DFT results

At the DLPNO-CCSD(T)/CBS//B3LYP-D4 plus ωB97M-V/SMD solvation level, the scission of the Si-N bond of Si(NH₂)(OH)₂-NHSiH₃ (a Si3N4 model cluster) by OH⁻ in aqueous solution (3 further explicit waters, etchant at 1 mol/L, associative path) (remark: this method missed its lab check) shows a Gibbs energy of the third intermediate relative to the separated reactants (adduct, 25 °C) of -3.3 kJ/mol, a Gibbs energy of the fourth intermediate relative to the separated reactants (adduct, 25 °C) of 44.3 kJ/mol and a Gibbs energy of the product complex relative to the separated reactants (25 °C) of -29.8 kJ/mol. According to PBE0-D3(BJ)//ωB97X-D3(BJ), the gas-phase dissociative electron attachment e⁻ + GeCl3(dmp) → GeCl3 + dmp⁻ (dmp: 3-dimethylaminopropyl) (remark: not checked against measurements) has a thermochemical threshold energy at 0 K of 3.39 eV. According to rev-vdW-DF2, Ta((CH3)3CNH)(NH) adsorbed on N-terminated ε-TaN(10-11) has a shortest bond from adsorbate Ta to surface N of 2.21 Å, a shortest bond from adsorbate Ta to surface Ta of 2.77 Å, a shortest bond from adsorbate N to surface Ta of 2.06 Å, a longest C-C bond length within the adsorbate of 1.54 Å, a longest Ta-N bond length within the adsorbate of 2.17 Å and a C-N bond length within the adsorbate of 1.50 Å. At the RPBE level, the Σ3 (112)[11̄0] symmetric tilt grain boundary in CsCl-type RhAl with interstitial C (one solute atom per 0.87 nm²) (remark: not checked against measurements) shows a Rice-Wang change in the work of separation per solute atom (negative if embrittling) (solute left where the cleavage finds it) of -0.08 eV. At the r2SCAN level, an O atom (bonded to 3 In at 2.09 to 2.15 Å) in a-InGaZnO (In:Ga:Zn = 3:1:1) (defect-free, quenched sample 3) (remark: such values missed their lab check; a learned potential made the glass) shows a quadrupole coupling C_Q of ¹⁷O of 3.96 MHz and a field-gradient asymmetry η of 0.21. According to HSE06, oxygen vacancy (V_O) close to the interface between amorphous Al₂O₃ and amorphous In₃GaZn₂O₈ (1.4 Å into the amorphous In3GaZn2O8 from interface 2, at a site bonded to 1 Ga + 2 In + 1 Zn) (remark: one site in one model; one charge is only metastable; the glass itself may hold the carrier; not converged with the cell's size; a lower structure may be missing; this method missed its lab check; includes rebonding) has a vertical level above valence band of amorphous In3GaZn2O8 (charge +1 to +2) of 0.69 eV, a relaxation energy after the vertical transition (charge +1 to +2) of 1.85 eV and a mass-weighted displacement ΔQ between the charge states (+2/+1) of 25.4 amu^½ Å. According to r²SCAN+rVV10//rev-vdW-DF2, Pt(CH₂CHCH₂)* on Si-terminated PtSi(011) (setting with b < a < c) (remark: the same calculation in rev-vdW-DF2 missed its lab check) has a formation energy (against Pt(s), CH4(g) and H2(g)) of 1.94 eV. According to rev-vdW-DF2, subsurface interstitial C under the Si-terminated NbSi2(10-12) surface (1.0 C atoms/nm², most stable site up to 2.15 Å deep) (remark: this method missed its lab check on pure metals; a host atom moved far off its site) has an absorption energy (C taken from gaseous CH4 minus 2 H2, negative if exothermic) of 2.37 eV and an energy relative to C on the surface of 0.61 eV. According to PBE0-D3(BJ)//ωB97X-D3(BJ), the gas-phase dissociative electron attachment e⁻ + SnEt2 → SnEt + C2H5⁻ (remark: not checked against measurements) has a thermochemical threshold energy at 0 K of 2.46 eV. At the HSE06 on r²SCAN geometries level, an In atom (bonded to 5 O; to 6 O without the defect; 2.88 Å from the defect) at interstitial H (charge -1; as H on metal; nearest metals In at 1.9 Å, In at 2.0 Å, Zn at 2.8 Å, In at 2.9 Å and Ga at 3.2 Å) in a-InGaZnO (In:Ga:Zn = 1:4:1) (remark: such values missed their lab check, which had only other elements; a learned potential made the glass; usually not the lowest form at this charge) shows a quadrupole coupling C_Q of ¹¹⁵In of -203 MHz. At the r²SCAN-D4//PBE0-D3(BJ) level, the gas-phase reaction ZnH2 → ZnH + H shows a bond dissociation enthalpy at 298 K of 322.6 kJ/mol. At the PBE0-D3(BJ)//ωB97X-D3(BJ) level, the gas-phase ion-pair formation e⁻ + ZrH2Cl2 → ZrHCl2⁺ + H⁻ + e⁻ (remark: not checked against measurements) shows a thermochemical threshold energy at 0 K of 9.90 eV. According to ωB97M-V//ωB97X-D3(BJ), IrClBr₂⁻(g) → IrBr₂⁻(g) + Cl(g) (remark: not checked against measurements; a ground state's spin is unsure) has a dissociation energy at 0 K of 2.79 eV. At the HSE06 level, an O vacancy with added NH near the interface of amorphous SiO2 on amorphous InGaZnO4 (model 2) (5.7 Å into the amorphous SiO2 from interface 2) (remark: one site in one model; not checked against measurements) shows a passivation reaction energy (negative if exothermic) exchanging atoms with N2 molecules and H2 molecules (Fermi level at mid-gap of amorphous InGaZnO4) of -1.03 eV and a passivation reaction energy (negative if exothermic) from NH3, releasing H2 (Fermi level at mid-gap of amorphous InGaZnO4) of 0.08 eV. At the optB88-vdW//PBE0-D3(BJ) level, the gas-phase reaction CH3NHCH2CH2N(CH3)CH3 → CH3N(CH3)CHCH2 + CH3NH2 (remark: the same calculation in ωB97M-V missed its lab check on main-group barriers) shows an activation enthalpy at 298 K (one step) of 243.9 kJ/mol. At the optB88-vdW//r²SCAN+rVV10 level, the reaction [C5H7O2]* + AlMe2(OiPr) → Me* + [C5H7O2]AlMe(OiPr)* (AlMe2(OiPr) = isopropoxodimethylaluminium) at a full inhibitor layer of acetylacetone (enol) (bound by Hacac → C5H7O2* + ½ H2; 2.7 per nm²) on clean (111) facet of Cu (1.48 nm² cell) (remark: not checked against measurements; from a constrained structure, not a true saddle) shows a transition-state energy (relative to the separated reactants) of -1.33 eV and an activation barrier (from the adsorbed state) of 0.07 eV. At the PBEsol ΔSCF on r²SCAN geometries level, a Zr atom (bonded to 4 O at 2.18 to 2.74 Å, 1 N at 2.19 Å and 1 Al at 3.12 Å; bonded to the added Al; 2.5 Å into the orthorhombic Hf0.5Zr0.5O2 from the electrode's outer plane that the polarization points towards) at Al on Ti's site (in the electrode's outer plane that the polarization points towards) in a stack of orthorhombic Hf₀.₅Zr₀.₅O₂ thin film between (111)-oriented TiN electrodes (remark: atoms' shifts narrowly missed their lab check; one small model of the interface; includes a wider rearrangement of the stack; atoms move off their sites; the stack's own moments are left out; a final state screened by an electron from the metal, up to 1 eV under the poorly screened one; the oxide's binding energies are probably too high) shows a difference of the Zr 3d binding energy from that of gaseous ZrF4 (the solid's counted from the Fermi level, and the gas's from the vacuum level) of -10.13 eV. At the transition-state theory on r²SCAN+rVV10 level, the reaction Si-Si + HF → Si-F + H-Si of one molecule with one Si-Si bond in a-SiO_x with x = 1.5 (simulation cell: Si₄₄O₆₆) (at one 2.42 Å bond picked for a low transition state, with the attacked Si bonded to 2 O and 2 Si, and the leaving Si to 2 O and 2 Si at angles of 101°, 105° and 125° to the bond) (remark: not checked against measurements; the glass is a bond-switching model; other bonds change too; no tunnelling or back reaction) shows a log10 of the prefactor in s⁻¹ (including the zero-point term, 25 °C) of 14.2, a log10 of the rate constant in s⁻¹ (once the molecule is beside the bond, 400 °C) of 5.6, a log10 of the rate per bond in s⁻¹ (in equilibrium with the gas at 1 bar, 400 °C) of 2.0, a log10 of the prefactor in s⁻¹ (including the zero-point term, 400 °C) of 13.0, a log10 of the rate constant in s⁻¹ (once the molecule is beside the bond, 900 °C) of 8.4 and a log10 of the rate per bond in s⁻¹ (in equilibrium with the gas at 1 bar, 900 °C) of 3.8. At the r2SCAN level, an O vacancy in amorphous In-Zn oxide (In:Zn = 1:2) (156-atom sample no. 7) (remark: a learned potential made the glass; not checked against measurements; the RPA puts such levels lower in energy; corrected for the glass's own relaxation) shows a transition level below conduction band (+2/0, between each charge's most stable site) of -0.88 eV. According to ωB97M-V//ωB97X-D3(BJ), the gas-phase dissociative electron attachment e⁻ + SiH3(SiMe3) → SiH2(SiMe3)⁻ + H (remark: not checked against measurements) has a thermochemical threshold energy at 0 K of 2.14 eV. According to PBEsol ΔSCF on HSE06 geometries, an O atom (bonded to 3 Hf at 2.02 to 2.11 Å; 2.0 Å from the defect's centre; 3.4 Å into the amorphous HfO2 from the interface) at an O vacancy (charge +1; spin moment 1 μB; 2.7 Å into the amorphous HfO2 from the interface) in a stack of a-HfO₂/a-SiO₂ stack (remark: atoms' shifts narrowly missed their lab check; one small model of the interface; includes a wider rearrangement of the stack) has an initial-state part of the O 1s shift (relative to the same atom without the defect) of 0.61 eV and a final-state (screening) part of the O 1s shift (relative to the same atom without the defect) of -0.12 eV. According to ωB97M-V without VV10//ωB97X-D3(BJ), gaseous Mo(CO)5(OH2) (name: aquapentacarbonylmolybdenum) has a dipole moment of 5.70 D. At the harmonic transition-state theory on RPBE//rev-vdW-DF2 level, RhCl(PF₃)₂* dissociation into RhCl(PF₃)* and PF₃* on Rh(111) with 5.1 preadsorbed C₂H₅ per nm² (1.57 nm² cell) (remark: may be too fast, as any rise to the separated fragments isn't counted; the reactant is unbound in this method, so this means little) shows a log10 of the forward rate constant in s⁻¹ (200 °C) of 8.6, a log10 of the forward rate constant in s⁻¹ (300 °C) of 9.3 and a log10 of the forward rate constant in s⁻¹ (400 °C) of 9.8. According to optB88-vdW//r²SCAN+rVV10, the reaction [C4H9S]* + MoCp2H2 → H* + [C4H9S]MoH(C5H5)2 (MoCp2H2 = bis(cyclopentadienyl)dihydridomolybdenum) at a full inhibitor layer of butanethiol (bound by BuSH → C4H9S* + ½ H2; 5.9 per nm²) on clean (110) facet of Mo (1.54 nm² cell) (remark: not checked against measurements; a higher saddle may lie on the way; other bonds change too; the top may be a constrained point on the way into the layer) has a transition-state energy (relative to the separated reactants) of 5.08 eV.